DFT results

1. Sr2FeAgO6 in R-3: HSE calculated band gap E_g 0.00 eV
2. SrMgZn2Ge2 in P-3m1: PET-MAD-S 1.6 (machine-learned potential) C44 27.24 GPa, ν (Hill average) 0.265, polycrystalline longitudinal sound velocity 4.154 km/s, transverse wave speed c_T in a polycrystalline solid 2.349 km/s, Debye temperature Θ_D from the average sound velocity 283.1 K
3. Pt4Pd6LiAu in I4/mmm: GGA-PBEsol ΔH_f -0.12 eV per atom
4. MgCu3B in Amm2: r²SCAN ΔH_f 0.20 eV per atom
5. Ta2Ru2NiCo3 in C2/m: r2SCAN+SOC density of states within about 0.2 eV of the Fermi energy 0.853 states/eV per atom
6. BiSbTe3 in P21/m: HSE calculated direct band gap 0.912 eV
7. Sc2InAl3N6 in P-3m1, +0.8% equibiaxial strain in (0001): HSE calculated direct band gap 3.303 eV, E_strained − E_unstrained 2.163 meV per atom, mean in-plane stress (negative in compression) 4.523 GPa
8. Ti4CuGaN2 in P-6m2: PET-OMat-S (machine-learned potential) ΔH_f -1.09 eV per atom
9. Sn3S in R-3c: GGA-PBEsol (remark: without LO-TO splitting) ω_max(Γ) 165 1/cm
10. BaPt2Au4 in I4/mmm: SCAN volume 19.3 A^3/atom
11. Sn2Sc2Te5 in P-3m1: LDA ΔH_f -0.75 eV per atom
12. Mg2SbN in R-3m, in the Mg2BiN lattice: HSE (remark: without LO-TO splitting) ω_max(Γ) 458 1/cm